1. BiCoS (space group Pmn21): DFT-HSE06 (remark: doubtful) computed band gap 0.21 eV
2. Ti3RhCo2 (space group P4/mmm): DFT-r2SCAN (remark: doubtful) volume 13.8 Å³/atom
3. GaCuW4 (space group I422): DFT-r2SCAN (remark: without LO-TO splitting) highest zone-center phonon frequency 316 cm-1
4. TlSbF4 (space group C2), +2% biaxial strain in the (001) plane, other dimensions held: DFT-r2SCAN energy relative to the unstrained cell 1.678 meV/atom, mean in-plane stress, positive in tension 0.646 GPa